underdense amorphous InGaZnO4 of density 4.75 g/cm³, O atom (bonded to 2 Ga and 1 Zn; 3.78 Å from the defect) at interstitial H (charge -1; as a hydroxyl; nearest metals Ga at 2.3 Å, In at 2.6 Å, Zn at 3.0 Å, Ga at 3.1 Å and In at 3.1 Å) / LAK on r²SCAN geometries (remark: such values missed their lab check; a learned potential made the glass; metals trap two of the electrons, and in HSE06 such forms are almost never as stable as charge +1) / ¹⁷O NMR quadrupolar coupling parameter C_Q: 5.46 MHz